DFT results

| Compound | Symmetry | Case | Functional | Remark | Result |
|---|---|---|---|---|---|
| L21 Co2HfAl | - | - | r²SCAN | - | mean atomic volume 14 A^3/atom |
| (101) CaRhCu surface | Imma | - | RPBE | relaxed again to a volume 8% larger than its try's | adsorption energy of CO calculated with the RPBE functional -2.43 eV |
| PdRhO2 delafossite | - | - | r²SCAN | - | mean atomic volume 12 A^3/atom |
| (001) In4GeS3 surface | I4/mmm | - | RPBE | - | hydrogen adsorption energy calculated with the RPBE functional 0.15 eV; adsorption energy of OH calculated with the RPBE functional 0.23 eV; relative adsorption energy Ead(H) − Ead(OH) at the RPBE level -0.08 eV |
| Sr8Al11SbO24Se2 | P-4 | (211) surface | r²SCAN | - | E_surf 1.1 J/m² |
| La2Si3O9 | P6_3/m | - | derived from HSE06, and from the study of self-trapping (r2SCAN, with the carrier's self-interaction removed), with any spin-orbit correction | - | theoretical band gap (including any spin-orbit correction) minus the self-trapped hole level depth 4.04 eV |
| (11-21) CrGe2 surface | P6_222 | NM calculation | GGA-PBEsol | - | E_surf 1.3 J/m² |
| (013) Nd3Te2 surface | Pnma | - | r²SCAN | - | E_surf 0.7 J/m² |
| Mo3I8 | P21/c | - | r2SCAN+rVV10 | - | bulk modulus B 14 GPa |
| Ca48GaGe7O64 | Fm-3m | - | r²SCAN | - | mean atomic volume 14 A^3/atom |
| MgAg3In3 | R-3 | - | r²SCAN | - | bulk modulus B 62 GPa |
| Ba2Fe6O11 | Pnnm | interstitial sulfur | r2SCAN+U | - | single-atom sulfur binding energy in the host -1.42 eV; volume occupied by a single inserted S atom 7.0 Å^3; change in total magnetic moment of the cell on adding one S atom 0.00 μB |